First-principles data

According to HSE06 on r²SCAN geometries, the 24 In atoms in amorphous InGaZnO4 quenched at 3 K/ps (sample 4, generated by quenching, no defect introduced) (remark: such values missed their lab check, which had only other elements; a learned potential made the glass) has a ¹¹⁵In C_Q magnitude averaged over all sites of 226 MHz, an average magnitude of C_Q(¹¹⁵In) for the 4 In atoms bonded to 5 O of 263 MHz and an average magnitude of C_Q(¹¹⁵In) for the 20 In atoms bonded to 6 O of 218 MHz.